Relaxed structures from a DFT study of these cases:
- W on Ga's site with added H near the interface of amorphous SiO2 on amorphous InGaZnO4
- W on Ga's site near the interface of amorphous SiO2 on amorphous InGaZnO4

They can include metastable forms and reference structures, such as a clean host or a free molecule. Learned potentials proposed many of the starting structures, and made any amorphous part.

A periodic cell (Ga19HIn20O150Si35WZn20, charge +2, net moment 2 μB), relaxed in r2SCAN:
246
Lattice="11 0 0 0 11 0 0 0 26.3236" pbc="T T T"
O 6.88 4.561 0.024
Si 9.326 10.108 0.121
O 4.723 10.287 0.116
O 7.631 9.985 0.176
O 6.708 1.908 0.397
O 9.765 0.57 0.515
O 1.551 7.478 0.509
Zn 8.835 2.169 0.588
O 4.634 3.773 0.575
Zn 0.451 5.797 0.569
Ga 6.28 0.169 0.715
O 2.138 2.499 0.723
O 2.058 10.402 0.807
In 5.404 5.821 0.925
O 9.547 6.038 1.001
O 6.611 7.517 1.183
O 10.004 9.046 1.179
Zn 3.022 3.881 1.935
In 8.616 7.592 1.877
Ga 0.927 8.753 1.856
In 1.886 1.007 2.18
O 9.085 3.251 2.172
O 1.092 4.75 2.184
O 6.074 10.808 2.489
Zn 4.633 9.388 2.634
O 4.327 5.426 2.689
O 2.748 8.465 2.806
Ga 10.72 3.637 2.855
O 0.012 7.506 3.086
O 0.742 10.266 3.138
O 6.042 2.868 3.178
O 3.519 10.945 3.3
O 0.507 2.065 3.376
Zn 7.89 2.493 3.431
O 3.183 2.559 3.414
Zn 3.693 7.01 3.732
O 8.18 8.552 3.678
Ga 5.579 4.534 3.783
Zn 0.859 5.932 3.848
Zn 7.431 10.303 3.832
O 7.047 5.648 3.917
In 5.045 1.223 3.965
Ga 2.272 9.834 4.109
O 8.569 0.849 4.219
O 5.164 8.248 4.246
O 10.394 4.564 4.5
In 10.65 0.627 4.639
Zn 6.856 7.419 4.84
In 9.989 8.18 4.771
O 2.439 6.166 4.95
Ga 2.548 2.237 5.115
O 6.202 10.928 5.276
O 1.752 0.591 5.385
In 8.438 4.961 5.36
O 4.801 4.612 5.456
O 7.314 3.189 5.622
O 2.645 9.033 5.688
O 10.514 9.87 5.759
O 4.258 1.908 5.876
O 8.61 6.983 5.891
Zn 5.078 9.333 5.913
O 0.208 7.042 6.133
In 7.901 1.229 6.325
O 10.089 1.884 6.3
O 1.887 3.567 6.28
Zn 10.882 3.668 6.29
Ga 3.188 4.988 6.282
Ga 1.936 7.523 6.474
Ga 5.683 3.54 6.726
O 6.193 7.953 6.985
In 1.998 10.509 7.199
O 9.455 4.777 7.309
O 3.084 6.415 7.441
Ga 9.995 6.652 7.501
O 4.282 10.175 7.504
Ga 4.529 1.005 7.559
O 6.15 1.854 7.626
Zn 9.993 9.878 7.611
O 8.113 10.547 7.568
O 6.584 4.923 7.721
O 4.014 3.901 7.889
Ga 7.518 8.825 7.892
O 2.796 1.241 8.231
O 1.645 8.635 8.175
Zn 10.375 1.68 8.294
O 9.223 8.155 8.335
O 0.327 0.01 8.412
Ga 2.404 3.022 8.407
Zn 5.653 6.61 8.378
O 8.507 2.2 8.51
Ga 7.988 4.02 8.579
O 0.579 3.242 8.746
O 0.348 6.166 8.79
Ga 6.889 1.411 9.43
In 2.283 6.928 9.363
In 4.761 9.625 9.549
Ga 10.777 4.659 9.64
O 4.34 7.643 9.607
O 6.835 9.04 9.628
O 5.109 0.678 9.712
Zn 4.856 4.053 9.781
Zn 0.907 9.613 9.832
O 6.646 3.269 9.927
O 8.94 4.885 9.952
O 3.156 3.023 10.223
O 6.269 6.118 10.446
O 3.449 5.531 10.566
O 2.868 10.09 10.677
In 8.44 9.488 10.834
O 10.343 10.284 10.789
In 3.201 1.103 10.888
O 7.732 0.65 10.982
O 1.326 7.984 11.029
Ga 7.923 5.871 11.196
O 0.554 4.945 11.311
Ga 4.735 6.665 11.317
O 9.811 2.536 11.364
Zn 2.378 4.209 11.524
Ga 10.599 0.892 11.686
In 7.779 2.776 11.732
O 8.975 7.318 11.654
O 1.31 1.547 11.899
O 5.747 2.516 12.328
In 0.163 6.844 12.313
O 4.615 8.433 12.286
In 2.492 8.983 12.523
Zn 10.627 3.806 12.607
O 7.615 4.708 12.598
O 7.645 9.404 12.856
O 3.641 1.063 13.008
O 4.587 5.707 13.08
Zn 7.993 0.329 13.25
O 9.983 0.076 13.3
O 2.217 6.88 13.381
Si 5.118 1.559 13.492
O 2.461 4.151 13.464
O 5.961 0.121 13.571
O 10.244 5.497 13.631
Zn 8.648 7.832 13.594
O 10.509 8.412 13.626
W 5.795 9.178 13.57
O 1.412 10.221 13.802
In 1.873 1.9 13.938
O 8.217 2.136 13.907
In 5.999 4.202 13.903
Si 3.117 5.601 13.882
O 10.868 2.668 14.137
Si 10.842 9.925 14.106
O 6.644 7.769 14.535
O 5.143 2.502 14.768
O 3.933 8.979 14.838
Si 9.443 2.534 14.922
H 3.614 8.061 14.928
Si 9.789 5.423 15.181
O 8.682 6.649 15.387
O 9.069 4.017 15.489
O 3.45 5.73 15.479
O 6.374 5.29 15.55
O 10.289 10.03 15.633
Si 7.053 6.685 15.73
O 2.179 1.936 15.895
O 0.05 5.656 16.131
O 9.639 1.53 16.159
O 5.322 10.623 16.262
Si 4.017 9.705 16.4
O 7.846 10.714 16.528
Si 9.447 10.996 16.627
O 2.677 10.483 16.731
O 4.401 3.737 16.999
Si 3.611 5.123 17.005
O 6.708 7.358 17.143
Si 2.433 1.059 17.19
Si 6.48 0.179 17.28
O 6.289 1.774 17.418
O 4.301 8.491 17.372
O 2.112 4.954 17.602
Si 0.584 5.486 17.645
Si 4.952 2.558 17.943
O 3.761 1.464 18.037
O 4.498 6.076 17.983
Si 5.345 7.438 18.038
O 9.95 10.769 18.131
O 1.191 1.13 18.204
O 0.55 6.973 18.287
O 10.607 4.496 18.473
O 6.366 10.478 18.728
Si 10.874 0.751 19.039
O 9.97 2.064 19.323
O 5.344 3.164 19.392
O 5.841 8.003 19.468
O 2.571 8.022 19.658
Si 10.321 3.569 19.776
Si 1.097 7.35 19.753
Si 5.856 9.572 19.968
O 4.311 9.886 20.337
O 0.297 0.032 20.405
O 3.107 4.066 20.405
O 0.119 8.402 20.49
O 1.219 5.987 20.6
O 0.655 3.456 20.675
Si 4.685 3.89 20.665
O 9.123 4.177 20.703
O 5.265 5.39 20.886
Si 3.287 8.778 20.91
Si 1.743 4.55 21.1
Si 0.574 9.735 21.312
O 6.715 9.829 21.294
O 2.136 9.566 21.719
O 4.012 7.641 21.818
O 4.933 3.023 22.005
Si 5.007 6.403 22.122
Si 8.812 4.004 22.284
O 7.512 3.083 22.513
O 6.46 6.982 22.48
O 1.925 4.678 22.692
O 10.775 9.88 22.683
Si 6.723 10.41 22.828
O 6.045 0.875 22.898
O 8.875 8.083 22.884
Si 6.086 2.474 22.992
O 10.143 3.436 23.001
O 8.54 5.44 23.055
O 8.296 10.647 23.167
Si 7.847 6.911 23.262
O 4.379 5.529 23.361
Si 9.416 9.523 23.433
Si 2.918 5.029 23.903
O 6.033 9.411 23.871
O 5.764 2.944 24.514
Si 10.555 3.426 24.572
O 2.352 6.321 24.723
O 0.716 2.329 24.815
O 2.958 3.668 24.797
O 7.578 6.947 24.875
O 9.739 9.484 25.008
O 2.974 0.899 25.141
O 2.831 9.07 25.069
O 10.897 4.91 25.183
O 9.112 3.162 25.312
Si 2.224 2.346 25.426
In 8.706 5.264 25.637
In 6.168 8.465 25.646
Si 2.748 7.556 25.694
Si 3.131 10.451 25.902
Si 5.938 3.234 26.092
O 4.303 7.272 26.174

A periodic cell (Ga19HIn20O150Si35WZn20, charge +4), relaxed in r2SCAN:
246
Lattice="11 0 0 0 11 0 0 0 26.3236" pbc="T T T"
O 6.875 4.556 0.037
Si 9.305 10.146 0.121
O 7.608 10.017 0.202
O 6.681 1.923 0.421
O 4.605 10.308 0.364
O 1.546 7.485 0.54
O 9.753 0.59 0.572
Zn 8.804 2.192 0.648
O 4.61 3.802 0.587
Zn 0.459 5.802 0.556
O 2.044 2.569 0.72
Ga 6.27 0.191 0.765
O 1.891 10.414 0.783
In 5.438 5.837 0.925
O 9.569 5.998 1.078
O 6.736 7.469 1.199
O 9.991 9.057 1.153
Ga 0.852 8.842 1.822
Zn 2.997 3.955 1.886
In 8.716 7.586 2.009
In 1.721 1.073 2.116
O 9.132 3.137 2.303
O 1.073 4.829 2.251
Zn 4.473 9.547 2.424
O 6.084 10.934 2.564
O 4.337 5.502 2.683
O 2.507 8.569 2.831
Ga 10.698 3.741 2.954
O 0.631 10.435 3.143
O 3.397 0.063 3.16
O 6.089 2.998 3.196
O 10.813 7.606 3.151
O 3.237 2.702 3.368
Zn 3.544 7.088 3.546
O 0.628 2.241 3.607
Zn 7.896 2.554 3.619
In 4.945 1.366 3.795
Ga 5.575 4.633 3.797
O 8.119 8.612 3.825
Zn 0.755 6.061 3.868
O 5.015 8.348 3.946
O 7.093 5.72 4.011
Zn 7.269 10.366 4.023
Ga 2.191 9.987 4.117
O 8.514 0.835 4.397
O 10.278 4.712 4.559
Zn 6.625 7.497 4.6
In 10.646 0.671 4.675
O 2.403 6.266 4.915
In 9.934 8.296 4.921
Ga 2.444 2.36 4.982
O 5.757 10.988 5.332
O 1.892 0.642 5.391
O 4.87 4.811 5.496
In 8.313 5.114 5.605
O 2.715 9.101 5.649
O 7.343 3.192 5.676
O 4.325 2.186 5.785
Zn 4.829 9.207 5.758
O 10.852 9.892 5.801
O 1.916 3.656 6.238
Zn 10.909 3.77 6.227
Ga 3.179 5.059 6.178
O 0.243 7.089 6.183
O 10.216 1.941 6.337
O 8.634 7.177 6.282
Ga 1.982 7.6 6.437
In 8.058 1.313 6.483
O 6.088 7.865 6.648
Ga 5.636 3.512 6.689
Ga 4.754 0.793 6.961
O 8.253 10.269 7.011
In 2.08 10.576 7.228
O 9.531 4.793 7.365
O 3.226 6.493 7.38
Ga 7.638 8.566 7.473
O 4.312 10.085 7.511
Ga 10.12 6.69 7.618
Zn 10.1 9.944 7.596
O 6.193 1.68 7.691
O 6.674 4.869 7.671
O 4.117 4.006 7.922
Zn 5.319 6.552 7.92
O 3.087 1.235 8.153
O 1.726 8.648 8.179
Zn 10.548 1.754 8.314
Ga 2.61 2.979 8.416
O 0.43 0.047 8.469
O 8.599 2.094 8.505
O 9.39 8.241 8.492
Ga 8.052 3.934 8.583
O 0.773 3.228 8.803
O 0.448 6.141 8.844
O 6.937 9.002 9.223
In 2.348 6.961 9.359
Ga 6.826 1.297 9.508
In 4.905 9.581 9.472
O 4.467 7.588 9.573
Ga 10.884 4.611 9.662
Zn 5.032 4.08 9.763
Zn 1.024 9.577 9.849
O 6.767 3.139 9.948
O 9.02 4.816 9.948
O 5.253 0.493 10.13
O 3.34 3.008 10.261
In 8.642 9.152 10.359
O 6.191 5.732 10.475
O 3.338 5.605 10.629
O 10.392 10.14 10.728
In 3.289 1.04 10.818
O 2.974 9.989 10.758
O 7.872 0.522 11.002
Ga 7.904 5.755 11.125
O 1.389 7.962 11.095
Ga 4.776 6.583 11.23
O 9.923 2.461 11.309
O 0.629 4.861 11.347
Ga 10.603 0.764 11.569
Zn 2.499 4.131 11.564
O 8.673 7.361 11.563
In 7.908 2.684 11.723
O 1.351 1.312 11.841
O 5.082 8.392 12.235
O 5.809 2.53 12.428
In 0.524 6.685 12.461
Zn 10.74 3.71 12.606
O 7.771 4.625 12.582
In 2.522 9.042 12.594
Zn 8.043 0.149 13.005
O 3.665 1.097 13.007
O 4.689 5.73 13.065
O 10.002 10.954 13.216
O 2.417 7.029 13.447
O 7.587 9.219 13.413
Si 5.161 1.449 13.452
O 2.472 4.322 13.464
Zn 8.798 7.655 13.481
O 5.942 10.996 13.501
O 10.257 5.484 13.592
O 10.611 8.314 13.564
W 5.775 9.065 13.731
O 8.239 1.958 13.832
In 6.082 4.23 13.75
In 1.753 1.476 13.933
Si 3.243 5.672 13.922
O 1.383 10.219 13.921
O 10.894 2.55 14.107
Si 10.797 9.833 14.103
O 4.085 9.325 14.603
O 6.166 7.608 14.749
O 5.316 2.356 14.806
Si 9.441 2.412 14.852
Si 9.71 5.359 15.115
O 8.51 6.567 15.185
O 9.038 3.919 15.351
O 6.368 5.063 15.546
O 3.548 5.708 15.507
O 10.156 9.915 15.588
H 5.618 2.108 15.708
O 2.377 1.799 15.792
Si 6.942 6.504 15.766
O 9.645 1.444 16.112
O 10.86 5.681 16.156
Si 4.041 9.674 16.269
O 5.359 10.611 16.286
O 7.819 10.715 16.649
Si 9.425 10.928 16.638
O 2.707 10.386 16.748
Si 3.544 5.111 17.032
O 4.31 3.695 17.054
O 4.382 8.351 17.071
Si 2.458 0.977 17.157
O 6.721 7.098 17.225
O 6.173 1.808 17.329
Si 6.449 0.19 17.359
O 2.01 4.958 17.514
Si 0.482 5.483 17.645
Si 4.859 2.548 18.037
Si 5.298 7.382 18.005
O 1.149 1.133 18.055
O 3.725 1.401 18.091
O 4.402 6.047 18.055
O 9.994 10.701 18.112
O 0.465 6.964 18.289
O 10.556 4.455 18.474
O 6.281 10.608 18.838
Si 10.912 0.716 18.997
O 9.995 2.01 19.31
O 5.749 8.084 19.38
O 5.313 3.128 19.456
O 2.495 8.02 19.646
Si 10.309 3.52 19.785
Si 1.016 7.351 19.754
Si 5.744 9.608 20.004
O 0.429 0.009 20.331
O 4.191 9.895 20.336
O 3.092 4.137 20.406
O 0.04 8.407 20.489
O 1.141 5.989 20.601
O 0.649 3.449 20.682
Si 4.656 3.91 20.714
O 9.086 4.089 20.694
O 5.304 5.382 20.917
Si 3.213 8.746 20.918
Si 1.709 4.573 21.111
Si 0.536 9.73 21.305
O 6.57 9.782 21.36
O 3.997 7.617 21.779
O 2.065 9.47 21.786
O 4.858 3.037 22.051
Si 5.008 6.41 22.137
Si 8.764 3.975 22.278
O 7.452 3.075 22.527
O 6.437 7.032 22.522
O 10.674 9.985 22.619
O 1.908 4.718 22.701
O 5.95 0.876 22.91
O 8.865 8.102 22.89
Si 6.617 10.407 22.88
Si 6.027 2.473 23.015
O 10.086 3.415 23.021
O 8.519 5.442 22.98
Si 7.857 6.904 23.242
O 8.194 10.646 23.181
O 4.372 5.539 23.373
Si 9.36 9.566 23.417
Si 2.911 5.04 23.913
O 5.936 9.463 23.989
O 5.723 2.943 24.539
Si 10.524 3.426 24.582
O 0.692 2.326 24.797
O 2.941 3.669 24.794
O 2.382 6.318 24.778
O 7.618 6.922 24.865
O 9.706 9.556 24.993
O 2.841 9.08 25.119
O 2.963 0.915 25.214
O 10.883 4.917 25.181
Si 2.188 2.364 25.422
O 9.103 3.175 25.371
In 8.713 5.279 25.695
Si 2.762 7.564 25.741
In 6.267 8.424 25.68
Si 3.063 10.46 25.964
Si 5.913 3.243 26.107
O 4.322 7.319 26.253

A periodic cell (Ga19HIn20O150Si35WZn20, charge +2, net moment 2 μB), relaxed in r2SCAN:
246
Lattice="11 0 0 0 11 0 0 0 26.3236" pbc="T T T"
O 6.887 4.545 0.045
Si 9.329 10.093 0.105
O 4.715 10.282 0.142
O 7.632 9.98 0.164
O 6.716 1.897 0.43
O 9.777 0.552 0.499
O 1.558 7.464 0.531
Zn 8.848 2.152 0.588
O 4.633 3.764 0.584
Zn 0.453 5.785 0.575
Ga 6.285 0.154 0.725
O 2.109 2.497 0.719
O 2.044 10.391 0.809
In 5.426 5.817 0.942
O 9.553 6.019 1.023
O 6.659 7.497 1.18
O 10.012 9.032 1.16
Zn 3.026 3.887 1.915
In 8.655 7.583 1.927
Ga 0.926 8.755 1.872
In 1.873 1.001 2.173
O 9.134 3.192 2.194
O 1.101 4.751 2.201
O 6.082 10.807 2.502
Zn 4.614 9.396 2.637
O 4.34 5.431 2.695
O 2.708 8.472 2.835
Ga 10.747 3.63 2.893
O 10.969 7.515 3.102
O 0.729 10.287 3.147
O 6.08 2.89 3.191
O 3.507 10.945 3.286
Zn 7.912 2.458 3.437
O 3.215 2.557 3.366
O 0.577 2.089 3.477
Zn 3.686 7.013 3.726
O 8.191 8.566 3.721
Ga 5.593 4.549 3.797
In 5.037 1.243 3.917
O 7.069 5.658 3.931
Zn 0.843 5.948 3.862
Zn 7.393 10.297 3.898
Ga 2.258 9.859 4.141
O 5.165 8.246 4.219
O 8.571 0.827 4.262
O 10.39 4.569 4.516
In 10.656 0.612 4.685
In 9.994 8.193 4.824
O 2.434 6.179 4.948
Zn 6.853 7.421 4.865
Ga 2.505 2.257 5.043
O 6.125 10.953 5.295
O 1.799 0.579 5.39
In 8.442 4.963 5.378
O 4.815 4.66 5.466
O 7.298 3.191 5.677
O 2.699 9.031 5.705
O 4.26 1.977 5.81
O 10.694 9.835 5.803
O 8.623 6.986 5.932
Zn 5.026 9.301 5.91
O 1.885 3.57 6.234
O 0.217 7.024 6.16
O 10.095 1.884 6.32
Zn 10.891 3.669 6.321
Ga 3.179 4.992 6.272
In 7.894 1.249 6.37
Ga 1.942 7.531 6.489
Ga 5.659 3.544 6.735
O 6.202 7.937 6.935
In 1.989 10.498 7.219
O 9.442 4.765 7.317
Ga 4.521 0.974 7.373
O 3.076 6.409 7.447
O 8.22 10.453 7.351
Ga 10.009 6.634 7.538
O 4.317 10.163 7.544
O 6.096 1.825 7.695
Zn 10.07 9.83 7.651
O 6.561 4.909 7.759
Ga 7.535 8.821 7.831
O 3.997 3.898 7.864
O 2.855 1.225 8.196
O 1.635 8.633 8.194
Zn 10.357 1.661 8.309
Zn 5.651 6.627 8.35
Ga 2.415 2.989 8.399
O 9.22 8.135 8.383
O 0.354 0.023 8.458
O 8.468 2.166 8.516
Ga 7.989 4.003 8.576
O 0.585 3.228 8.7
O 0.358 6.145 8.818
In 2.298 6.931 9.381
Ga 6.812 1.44 9.527
O 6.87 9.166 9.547
O 4.36 7.667 9.555
In 4.77 9.657 9.619
Zn 4.848 4.065 9.735
Ga 10.818 4.618 9.669
O 8.971 4.838 9.948
Zn 1 9.622 9.926
O 5.134 0.662 9.969
O 6.638 3.301 9.976
O 3.144 3.013 10.207
O 6.355 6.237 10.417
O 3.553 5.523 10.527
In 8.495 9.36 10.788
O 2.871 10.084 10.771
O 10.342 10.255 10.756
In 3.203 1.102 10.913
O 7.798 0.748 11.029
Ga 7.992 5.906 11.138
O 1.421 7.979 11.084
O 0.641 4.933 11.3
Ga 4.791 6.723 11.266
O 9.916 2.578 11.353
Zn 2.491 4.229 11.543
Ga 10.579 0.872 11.627
O 9.073 7.315 11.611
In 7.887 2.85 11.736
O 1.309 1.461 11.906
O 4.711 8.453 12.189
In 0.229 6.825 12.319
O 5.775 2.657 12.451
Zn 10.864 3.749 12.65
O 7.678 4.782 12.562
In 2.585 8.947 12.722
O 7.673 9.364 12.781
O 3.685 1.16 13.041
Zn 7.999 0.316 13.082
O 4.584 5.795 13.068
O 9.969 0.074 13.262
O 2.496 4.193 13.446
O 2.187 6.89 13.431
Si 5.178 1.551 13.481
O 6.014 0.148 13.553
O 10.306 5.45 13.61
Zn 8.672 7.834 13.567
O 10.539 8.409 13.615
W 5.794 9.179 13.564
In 6.016 4.366 13.764
O 8.237 2.124 13.853
Si 3.117 5.633 13.904
O 1.356 10.294 13.876
In 1.776 1.542 13.977
Si 10.783 9.927 14.105
O 10.906 2.593 14.18
O 6.69 7.764 14.502
O 3.932 9.259 14.513
O 5.299 2.482 14.828
Si 9.441 2.5 14.896
Si 9.813 5.389 15.145
O 8.706 6.614 15.338
O 9.079 3.99 15.448
O 6.394 5.26 15.506
O 3.474 5.637 15.488
O 10.173 10.006 15.61
H 5.624 2.213 15.713
Si 7.079 6.665 15.69
O 2.358 1.844 15.854
O 0.051 5.614 16.125
Si 3.978 9.643 16.116
O 9.565 1.506 16.154
O 5.264 10.634 16.229
O 7.768 10.706 16.561
Si 9.368 10.976 16.629
O 2.673 10.377 16.698
Si 3.587 5.101 17.021
O 4.332 8.37 17.017
O 4.345 3.684 17.073
O 6.745 7.29 17.124
Si 2.444 0.94 17.163
Si 6.386 0.16 17.269
O 6.154 1.785 17.309
O 2.093 4.948 17.631
Si 0.558 5.458 17.645
Si 5.312 7.438 17.903
Si 4.85 2.508 18.038
O 4.493 6.056 17.977
O 1.126 1.059 18.07
O 3.697 1.383 18.119
O 9.885 10.732 18.127
O 0.489 6.944 18.284
O 10.59 4.456 18.47
O 6.27 10.587 18.763
Si 10.864 0.699 18.994
O 9.988 2.02 19.32
O 5.73 8.079 19.33
O 5.325 3.066 19.467
O 2.523 8.023 19.622
Si 1.057 7.331 19.736
Si 10.318 3.528 19.774
Si 5.764 9.599 19.943
O 4.228 9.899 20.347
O 0.355 10.982 20.339
O 3.104 4.054 20.427
O 0.07 8.368 20.485
O 1.212 5.976 20.592
O 0.65 3.442 20.681
Si 4.673 3.856 20.715
O 9.104 4.115 20.694
O 5.287 5.345 20.895
Si 3.242 8.745 20.893
Si 1.73 4.543 21.107
Si 0.545 9.701 21.292
O 6.632 9.791 21.279
O 2.088 9.481 21.747
O 4.003 7.601 21.759
O 4.898 3.008 22.065
Si 5.004 6.382 22.108
Si 8.79 3.965 22.277
O 7.494 3.038 22.515
O 6.449 6.979 22.467
O 10.715 9.909 22.635
O 1.909 4.684 22.7
Si 6.664 10.369 22.817
O 6.002 0.841 22.903
O 8.871 8.053 22.872
Si 6.071 2.438 23.018
O 10.126 3.415 23.001
O 8.515 5.41 23.02
O 8.239 10.605 23.146
Si 7.839 6.881 23.243
O 4.369 5.525 23.355
Si 9.383 9.508 23.41
Si 2.913 5.02 23.908
O 5.986 9.376 23.875
O 5.775 2.909 24.543
Si 10.546 3.421 24.569
O 2.362 6.303 24.749
O 0.709 2.324 24.803
O 2.958 3.652 24.793
O 7.575 6.915 24.858
O 9.724 9.478 24.982
O 2.966 0.887 25.15
O 2.836 9.054 25.085
O 10.889 4.907 25.18
O 9.107 3.159 25.32
Si 2.213 2.335 25.422
In 8.707 5.262 25.656
Si 2.757 7.543 25.717
In 6.187 8.444 25.652
Si 3.127 10.439 25.914
Si 5.944 3.218 26.117
O 4.314 7.267 26.201

A periodic cell (Ga19HIn20O150Si35WZn20, charge +3, net moment 1 μB), relaxed in r2SCAN:
246
Lattice="11 0 0 0 11 0 0 0 26.3236" pbc="T T T"
O 6.858 4.552 0.042
Si 9.285 10.132 0.131
O 7.588 10.007 0.201
O 4.606 10.3 0.349
O 6.666 1.917 0.434
O 1.526 7.482 0.549
O 9.726 0.583 0.564
O 4.594 3.794 0.582
Zn 0.437 5.801 0.588
Zn 8.793 2.19 0.661
O 2.026 2.568 0.724
Ga 6.256 0.182 0.774
O 1.895 10.422 0.805
In 5.418 5.833 0.934
O 9.546 6.011 1.087
O 6.713 7.468 1.194
O 9.971 9.05 1.168
Zn 2.978 3.953 1.895
Ga 0.838 8.826 1.86
In 8.684 7.587 2.033
In 1.738 1.071 2.149
O 9.099 3.167 2.299
O 1.052 4.82 2.268
Zn 4.491 9.508 2.474
O 6.078 10.914 2.569
O 4.317 5.487 2.688
O 2.519 8.542 2.841
Ga 10.682 3.721 2.968
O 3.411 0.02 3.182
O 6.069 2.999 3.197
O 10.808 7.591 3.169
O 0.623 10.4 3.161
O 3.177 2.631 3.323
O 0.573 2.203 3.592
Zn 7.877 2.548 3.616
Zn 3.553 7.072 3.605
In 4.94 1.352 3.795
Ga 5.579 4.645 3.803
O 8.117 8.627 3.829
Zn 0.742 6.044 3.913
O 7.086 5.742 3.993
O 5.035 8.32 4.008
Ga 2.186 9.963 4.129
Zn 7.26 10.367 4.053
O 8.495 0.849 4.404
O 10.282 4.676 4.583
In 10.626 0.655 4.713
Zn 6.672 7.506 4.714
O 2.393 6.247 4.942
In 9.929 8.301 4.94
Ga 2.438 2.337 4.984
O 5.772 0.001 5.348
O 1.854 0.623 5.374
O 4.85 4.811 5.485
In 8.346 5.116 5.555
O 4.298 2.178 5.732
O 7.32 3.23 5.69
O 2.703 9.08 5.662
Zn 4.829 9.219 5.798
O 10.839 9.884 5.856
O 1.871 3.644 6.194
Ga 3.167 5.034 6.219
O 0.225 7.069 6.192
O 8.619 7.164 6.228
Zn 10.876 3.737 6.309
O 10.154 1.919 6.374
In 7.997 1.329 6.499
Ga 1.962 7.585 6.47
Ga 5.61 3.527 6.69
O 6.109 7.906 6.718
Ga 4.687 0.817 6.977
O 8.252 10.29 7.006
In 2.017 10.54 7.226
O 9.458 4.813 7.383
O 3.218 6.489 7.397
O 4.31 10.091 7.525
Ga 10.084 6.688 7.625
Ga 7.597 8.649 7.586
O 6.114 1.751 7.689
O 6.558 4.91 7.726
Zn 10.07 9.926 7.665
O 4.005 3.966 7.845
O 3.03 1.221 8.028
Zn 5.338 6.596 7.989
O 1.681 8.631 8.182
Zn 10.427 1.716 8.373
Ga 2.511 2.925 8.357
O 0.396 0.052 8.506
O 8.495 2.157 8.528
O 9.302 8.202 8.521
Ga 7.974 4.013 8.609
O 0.68 3.223 8.691
O 0.442 6.128 8.838
O 6.938 9.176 9.309
In 2.374 6.935 9.372
Ga 6.758 1.413 9.545
O 4.441 7.632 9.544
In 4.854 9.635 9.524
Zn 4.877 4.058 9.696
Ga 10.887 4.586 9.662
Zn 1.029 9.584 9.91
O 6.653 3.291 9.969
O 9.036 4.751 9.989
O 5.191 0.574 10.125
O 3.203 2.95 10.184
O 3.625 5.497 10.511
O 6.506 6.287 10.539
In 8.592 9.046 10.536
O 2.909 10.025 10.742
O 10.336 10.142 10.736
In 3.26 1.044 10.916
O 7.822 0.739 11.005
O 1.465 7.935 11.07
Ga 8.082 5.795 11.215
Ga 4.894 6.684 11.236
O 9.992 2.476 11.317
O 0.714 4.865 11.298
Zn 2.574 4.181 11.52
Ga 10.622 0.759 11.596
O 9.201 7.213 11.601
In 7.96 2.767 11.721
O 1.356 1.34 11.906
O 4.797 8.434 12.221
In 0.355 6.744 12.338
O 5.813 2.566 12.441
Zn 10.926 3.661 12.613
O 7.769 4.658 12.62
In 2.631 8.941 12.656
O 7.614 9.173 12.722
Zn 8.069 0.177 12.924
O 3.73 1.061 13.063
O 4.671 5.76 13.059
O 10.012 10.952 13.236
O 2.572 4.185 13.423
O 2.293 6.892 13.408
O 6.056 0.026 13.522
Si 5.225 1.466 13.475
Zn 8.798 7.786 13.488
O 10.367 5.388 13.584
O 10.633 8.325 13.648
W 5.838 9.11 13.624
In 6.048 4.27 13.742
O 8.28 1.976 13.811
Si 3.203 5.616 13.886
O 1.416 10.222 13.906
In 1.803 1.457 13.978
Si 10.84 9.853 14.127
O 10.935 2.524 14.151
O 4.056 9.284 14.508
O 6.426 7.742 14.661
O 5.374 2.376 14.828
Si 9.46 2.421 14.852
Si 9.781 5.337 15.082
O 8.611 6.574 15.147
O 9.063 3.926 15.36
O 6.379 5.163 15.501
O 3.518 5.644 15.475
O 10.192 9.955 15.614
H 5.676 2.129 15.73
Si 7.041 6.565 15.714
O 2.388 1.802 15.844
O 9.611 1.467 16.137
O 10.917 5.65 16.149
Si 4.055 9.653 16.15
O 5.324 10.655 16.243
O 7.803 10.694 16.605
Si 9.408 10.945 16.639
O 2.729 10.35 16.704
Si 3.568 5.099 17.012
O 4.436 8.348 16.98
O 4.322 3.676 17.065
Si 2.478 0.92 17.169
O 6.79 7.154 17.174
Si 6.431 0.175 17.314
O 6.183 1.8 17.335
O 2.05 4.972 17.558
Si 0.51 5.474 17.641
Si 5.344 7.395 17.929
Si 4.86 2.521 18.042
O 4.464 6.05 17.989
O 1.164 1.033 18.073
O 3.732 1.368 18.114
O 9.938 10.706 18.13
O 0.454 6.955 18.287
O 10.584 4.449 18.48
O 6.283 10.59 18.798
Si 10.899 0.689 19.002
O 10.017 2.009 19.303
O 5.755 8.074 19.334
O 5.311 3.101 19.467
O 2.491 8.014 19.625
Si 1.016 7.34 19.745
Si 10.323 3.515 19.784
Si 5.751 9.592 19.964
O 4.201 9.88 20.312
O 3.095 4.122 20.422
O 0.38 10.993 20.358
O 0.042 8.388 20.496
O 1.153 5.983 20.597
O 0.651 3.442 20.698
Si 4.659 3.888 20.719
O 9.092 4.076 20.692
O 5.309 5.36 20.919
Si 3.219 8.736 20.891
Si 1.712 4.568 21.117
Si 0.536 9.709 21.314
O 6.574 9.773 21.327
O 3.994 7.601 21.754
O 2.077 9.468 21.764
O 4.858 3.021 22.061
Si 5.002 6.397 22.128
Si 8.763 3.966 22.275
O 7.455 3.059 22.524
O 6.429 7.023 22.512
O 1.897 4.722 22.708
O 10.701 9.935 22.652
O 5.963 0.859 22.902
O 8.861 8.081 22.892
Si 6.629 10.388 22.852
Si 6.032 2.456 23.018
O 10.081 3.416 23.03
O 8.505 5.432 22.971
O 8.209 10.628 23.144
Si 7.844 6.89 23.241
O 4.361 5.538 23.37
Si 9.362 9.543 23.421
Si 2.901 5.041 23.919
O 5.958 9.438 23.961
O 5.728 2.923 24.543
Si 10.512 3.427 24.594
O 0.681 2.328 24.8
O 2.931 3.667 24.795
O 2.37 6.321 24.78
O 7.597 6.908 24.862
O 9.679 9.537 25.002
O 2.821 9.082 25.132
O 2.953 0.914 25.22
O 10.867 4.917 25.199
Si 2.177 2.364 25.431
O 9.09 3.172 25.378
In 8.697 5.277 25.712
In 6.245 8.423 25.677
Si 2.742 7.564 25.752
Si 3.055 10.461 25.979
Si 5.901 3.235 26.113
O 4.305 7.314 26.252
